Calculated properties

Within HSE06, a Si dangling bond (backed by two Si and one Ge, a model of the Pb1 centre) with N in place of the Si near the interface of SiO2 layer on Si0.75Ge0.25(001) strained to match silicon in-plane (depth in Si0.75Ge0.25 = 1.0 Å, relative to interface 1) (remark: one site in one model; shallow levels aren't counted) is found to have a stable charge across the gap of Si0.75Ge0.25 of 0.00 e.

Within r2SCAN+rVV10, a free-standing (010) slab of monoclinic (P21/c) Hf0.5Zr0.5O2 with 6 cation layers (alternately stacked Hf and Zr planes, 2 F replacing one O at a coverage of 2 substitution(s) per 27 Å² cell on each face) (remark: not checked against measurements) is found to have an effective coordination number in cation layer 1 (counted from the face with the higher vacuum level) of 6.5, an effective coordination number in cation layer 2 (counted from the face with the higher vacuum level) of 6.7, an effective coordination number in cation layer 3 (counted from the face with the higher vacuum level) of 6.7, an effective coordination number in cation layer 4 (counted from the face with the higher vacuum level) of 6.7, an effective coordination number in cation layer 5 (counted from the face with the higher vacuum level) of 6.7 and an effective coordination number in cation layer 6 (counted from the face with the higher vacuum level) of 6.8.